Simulation summary

An O atom (bonded to 1 In and 3 Zn; 2.86 Å from the defect) at an O vacancy holding one H (charge +1; as H on metal; the missing O was bonded to 1 In and 3 Zn; nearest metals Zn at 1.8 Å, Zn at 1.8 Å, Zn at 2.0 Å, In at 2.4 Å and Ga at 3.6 Å) in amorphous indium gallium zinc oxide with an atomic ratio of In:Ga:Zn = 1:1:4 was studied in HSE06 on r2SCAN geometries (remark: such values missed their lab check; a learned potential made the glass), where its ¹⁷O quadrupolar coupling constant C_Q equals -1.82 MHz. gaseous PH2(CF3) (name: (trifluoromethyl)phosphine) was studied in G0W0@ωB97X-D3(BJ)//ωB97X-D3(BJ), where its ionisation energy of occupied level 1, counted from the highest, degenerate levels grouped equals 11.2 eV, its ionisation energy of occupied level 2, counted from the highest, degenerate levels grouped equals 13.4 eV, its ionisation energy of occupied level 3, counted from the highest, degenerate levels grouped equals 14.4 eV, its ionisation energy of occupied level 4, counted from the highest, degenerate levels grouped equals 15.3 eV, its ionisation energy of occupied level 5, counted from the highest, degenerate levels grouped equals 16.0 eV and its ionisation energy of occupied level 6, counted from the highest, degenerate levels grouped equals 17.0 eV. Within r²SCAN, the Cl–Li complex (Cl_Se–Li_Zn) in zinc-blende ZnSe (charge 0, atom: Cl with 1 Li at 2.46 Å and 3 Zn at 2.57 to 2.58 Å, part of the defect) is found to have a QTAIM atomic charge of Cl in the ground state of -0.71 e. the reaction Ti(CH3)2Cp2(g) + 4 SiH3Cl(g) → TiSi2(s) + 2 SiCl2(g) + 5 C2H4(g) + 2 CH4(g) was studied in ωB97M-V with measured sublimation enthalpies and rev-vdW-DF2's formation energy of the solid (remark: this method missed its lab check), where its change in enthalpy on reaction, ΔH, at 298 K equals 0.77 eV.